First-principles data

Crystal, Symmetry, System, Method, Remark, γ_surf [J/m2]
CaPd2Sn, "Pna21, orthorhombic", "(100)-oriented surface, film thickness 3.7 Å", GGA-PBEsol, -, 1.11
Y3Ag2Al, "P-3m1, trigonal", "(10-10)-oriented surface, film thickness 8.7 Å", r2SCAN+SOC, -, 1.16
Ti5Mo, "P-1, triclinic", "(110)-oriented surface, film thickness 10.5 Å", EAM (force field), -, 1.61
La4CuZn, P4/mmm, "(110) surface, 5.2 Å film", HSE12, doubtful: it includes the strain energy of another functional's geometry, 0.77
ZrMnGe2, "P4/nmm, tetragonal", "(101)-oriented surface, film thickness 10.4 Å", PET-OMat-S (machine-learned potential), -, 1.58
CoSn2, "I4/mcm, tetragonal", "(100)-oriented surface, film thickness 9.4 Å", DFT-LDA, -, 1.03
LaAlSi2, "P-3m1, trigonal", "(11-20)-oriented surface, film thickness 8.3 Å", GGA-PBEsol, -, 1.07
ScAgTe2, "P-421m, tetragonal", "(101)-oriented surface, film thickness 15.1 Å", r2SCAN+SOC, doubtful: it includes the strain energy of another functional's geometry, 0.47
BaUTe4, "C2/m, monoclinic", "(100)-oriented surface, film thickness 18.4 Å", DFT-LDA, doubtful: it includes the strain energy of another functional's geometry, 0.51
Ta3Mo4, "R-3m, rhombohedral", "(0001)-oriented surface, film thickness 6.5 Å", GGA-PBEsol, -, 3.80
Ca5Mg4Al, "P4/mmm, tetragonal", "(110)-oriented surface, film thickness 8.2 Å", DFT-LDA, doubtful: it includes the strain energy of another functional's geometry, 0.69
FrK2NbO4, "I-42m, tetragonal", "(100)-oriented surface, film thickness 6.5 Å", PET-MAD-S 1.6 (machine-learned potential), -, 0.34
SrNiAl2, "R3m, rhombohedral", "(11-20)-oriented surface, film thickness 6.3 Å", vdW-DF3-opt1, doubtful: it includes the strain energy of another functional's geometry, 1.12
SrMnSb2, "P4/nmm, tetragonal", "(101)-oriented surface, film thickness 12.2 Å", HSEsol, not the ground state; doubtful: it includes the strain energy of another functional's geometry, 0.90
Sc6AlN7, "C2/m, monoclinic", "(100)-oriented surface, film thickness 9.8 Å", r2SCAN+D3(BJ), -, 2.34
IrAsTe, "Pmn21, orthorhombic", "(100)-oriented surface, film thickness 13.8 Å", TM, doubtful: it includes the strain energy of another functional's geometry, 1.55